MgZnS2 (Pna21), neutral Zn-on-Mg antisite, 32-atom cell, from the pure elements by LDA => energy of formation 1.02 eV
Ir2 Rh1 (P-3m1), (10-11) slab, t_film = 11.0 Å by HISS => work function Φ 5.41 eV
Sb8 Se3 (C2/m) by r²SCAN+D3(BJ) => average DOS within approximately ±0.4 eV of the Fermi level 0.147 states/eV per atom
InPS2Se2 (C2) by PBEsol => hole effective mass mh* harmonically averaged over directions 0.640 mₑ, Voigt–Reuss–Hill shear modulus 11.46 GPa, Hill-averaged Young's modulus 28.91 GPa, polycrystalline Poisson's ratio ν (Hill average) 0.261, longitudinal sound velocity vl (polycrystalline) 2.985 km/s
Ru2CuAl3 (P4/nmm), (100) surface, 8.5 Å film by r²SCAN => work function Φ 4.89 eV
Ti3Ge (Cmcm), (100) surface, 9.0 Å film by HSE12s => work function Φ 2.99 eV
Ca3Mg6Sb2PAs3 (P31m) by PBEsol => enthalpy of mixing ΔH_mix from the P3m1 end members CaMg2PAs and CaMg2SbAs 3.356 meV per atom, hole effective mass mh* harmonically averaged over directions 0.231 mₑ
Ge1 Pt1 Zr1 (Pnma), (010) slab, t_film = 4.0 Å by PET-OMAD-S (machine-learned potential) => surface energy σ 1.87 J m-2
Ta4Nb5 (P-3m1), (10-10) surface, 16.1 Å film by r²SCAN => calculated energy band gap 0.00 eV
Ga2 Mn2 Si1, thin (0001)-oriented layer, thickness: approx. 10 Å, indexing: ordered cell, substitution: Al for outermost Ga by HSE06 => calculated energy band gap 0.00 eV
Co4 Ni1 Pt1 (P6/mmm), (11-20) slab, t_film = 4.0 Å by PET-OMat-S (machine-learned potential) => surface energy σ 1.93 J m-2
Ag1 Sc1 Sn1 (P6_3mc), In_{Sn}, substitution level 1/12 by r²SCAN (remark: doubtful) => substitutional energy 0.38 eV